First-principles data

| formula | space group | theory | formation energy [eV/atom] |
|---|---|---|---|
| Fe$_{2}$Ca$_{11}$N$_{10}$ | Cm, no. 8 | r2SCAN | -0.9 |